Computed values

crystal  space group  theory  cell volume per atom [Å³ per atom]
C10H10Cl2N6O  P-1  r2SCAN+rVV10  10